Computed values

At the r2SCAN+rVV10 level, MeSH adsorbed on hydroxylated monoclinic HfO2(-111), with 2.3 terminal OH and 2.3 bridging OH per nm² (coverage 0.76 per nm², intact) (remark: not checked against measurements) shows an electronic adsorption energy ΔE_ads, exothermic negative of -1.05 eV.
According to HSE06-D3//r2SCAN+rVV10, dimethylaluminum chloride (DMAC) adsorbed on H-terminated Si(110) with one H per outermost Si atom (coverage 0.80 per nm², intact) (remark: not checked against measurements; counts from the monomer, though the vapour can be largely dimers) has an electronic adsorption energy ΔE_ads, exothermic negative of -0.61 eV.
According to HSE06-D3//r2SCAN+rVV10, Hf(NMe2)4 adsorbed on bare anatase TiO2(101) (coverage 0.52 per nm², intact) (remark: not checked against measurements; partly dissociated, with a bond stretched by over 18%) has an electronic adsorption energy ΔE_ads, exothermic negative of -3.81 eV.
At the vdW-DF2 level, BuNH2 adsorbed on TiN(111), with a full layer of O in the places of the next N, and H on one O in three (coverage 1.08 per nm², intact) (remark: not checked against measurements; an idealized termination; at best metastable, as a reacted form is lower in r2SCAN+rVV10) shows an electronic adsorption energy ΔE_ads, exothermic negative of -0.94 eV.